α-cristobalite SiO<sub>2</sub>(101) surface with 2.4 trimethylsiloxy and 2.4 OH groups per nm², band of the antisymmetric Si-O stretch of O bonded to two Si (one mode per cell) at the reacting site after the step O-H* + SiMe3(NMe2) → O-SiMe3* + HNMe2, 1.6 nm² surface cell by r2SCAN+rVV10 (remark: not checked against measurements; one of several forms of this termination; the product may have lower forms) → IR intensity per cell from the dynamic dipole normal to the surface 170 km/mol